Simulation summary

The reaction O-SnBr3* + NH3 → O-SnBr2(NH2)* + HBr (co-reactant's ligand exchange; following O-H* + SnBr4 → O-SnBr3* + HBr; the grafted Sn is bonded to one O of the surface) on α-cristobalite SiO2(101) slab with 4.9 single Si–OH groups per square nanometer of surface (1.63 nm² surface cell) was studied in HSE06-D3(BJ)//r2SCAN+rVV10 (remark: r2SCAN+rVV10 missed its lab check on barriers), where its forward barrier from the adsorbed state equals 1.50 eV, its relative energy of the TS (separated reactants = 0) equals 0.29 eV, its activation barrier for the reverse reaction, starting from the adsorbed products equals 0.03 eV and its overall energy barrier including desorption (largest rise from any state to a subsequent one) equals 1.97 eV. Within rev-vdW-DF2, the surface reaction CH3I* → CH3* + I* over θ-CuAl2(101) (Al/Cu termination) (remark: not checked against measurements) is found to have a reaction energy with each species adsorbed separately of -1.68 eV. the reaction of Ta(CH3O)2Br3 with CH3OH to form Ta(CH3O)3Br2 and HBr in the gas phase was studied in ωB97M-V//ωB97X-D3(BJ), where its transmission coefficient κ (Eckart tunneling, highest TS, 100 °C) equals 1, its transmission coefficient κ (Eckart tunneling, highest TS, 200 °C) equals 1, its transmission coefficient κ (Eckart tunneling, highest TS, 300 °C) equals 1 and its transmission coefficient κ (Eckart tunneling, highest TS, 400 °C) equals 1. Within harmonic transition-state theory on rev-vdW-DF2, the reaction IrCl(CO)3* → IrCl(CO)2* + CO* on Si-terminated IrSi(011) (axes b < a < c) precovered with 7.6 Cl per nm² (1.57 nm² surface supercell) (remark: this method missed its lab check on clean surfaces' barriers; the layer rearranges into a higher form than its reference, and a lower one may exist; may be too fast, as any rise to the separated fragments isn't counted) is found to have a log10 of the reactive sticking coefficient at 300 °C, neglecting site blocking by the layer of -4.3.